C40 tantalum digermanide was studied in r2SCAN, where its theoretical density equals 11.21 g cm⁻³ and its electronic DOS g(E<sub>F</sub>) equals 0.388 per eV per atom. Experimentally, it has a density of 11.392 g/cm³ (CrSi2 type, X-ray density). lead tin molybdenum telluride (Pb<sub>4</sub>Sn<sub>11</sub>MoTe<sub>16</sub>) in I4/mmm was studied in r²SCAN+rVV10, where its theoretical density equals 6.92 g cm⁻³, its formation energy ΔE<sub>cp</sub> relative to the most competing phases equals 67 meV/atom, its cohesive energy of the solid equals 3.26 eV atom⁻¹ and its electronic DOS g(E<sub>F</sub>) equals 0.10 per eV per atom. Within r²SCAN+U, cesium vanadium oxide (CsVO<sub>2</sub>) in P2<sub>1</sub>2<sub>1</sub>2<sub>1</sub> is found to have a theoretical density of 4.65 g cm⁻³ and a formation energy ΔE<sub>cp</sub> relative to the most competing phases of 108 meV/atom. NiSn<sub>3</sub> intermetallic in Cmce was studied in r2SCAN, where its theoretical density equals 8.09 g cm⁻³, its cohesive energy of the solid equals 3.63 eV atom⁻¹ and its electronic DOS g(E<sub>F</sub>) equals 0.359 per eV per atom.